First-principles data

AlB2-type B2Tb by r2SCAN -> ρ_ph(300 K) along the most conductive axis 15.78 micro-ohm cm
tetragonal CaGeLi2O4 (space group I-42m) by r2SCAN -> magnetic moment per atom 0.00 μB per atom
zircon-type O4SiZr by r2SCAN -> κ_lat along the a axis at 300 K from the phonon Boltzmann equation in r2SCAN 20.21 W m-1 K-1, κ_L along b at 300 K (r2SCAN, phonon BTE) 20.21 W m-1 K-1, lattice contribution to the c-axis thermal conductivity at 300 K from Boltzmann transport theory at the r2SCAN level 24.16 W m-1 K-1, Λ at κ_cum/κ_L = 0.5 (r2SCAN phonon BTE, 300 K) 54.8 nm, average LTC at 300 K excluding isotope scattering, from r2SCAN Boltzmann transport calculations 21.94 W m-1 K-1, four-phonon scattering rate of heat-carrying phonons normalized to their total rate at 300 K (Boltzmann equation, r2SCAN functional) 4.0 %; vs experiment: thermal conductivity = 0.0401 W/(cm K) (zircon, single crystal, in the basal plane, 318.7 K, natural crystal with some impurity), thermal conductivity = 4.05 W/(m K) (zircon, single crystal, along c, 311 K, natural mineral, high vacuum apparatus)
γ-O2Te (space group P2_12_12_1) by an optimally tuned hybrid with spin-orbit coupling -> calculated band-gap energy 4.66 eV; vs experiment: O2Te (P41212): optical gap = 3.5 eV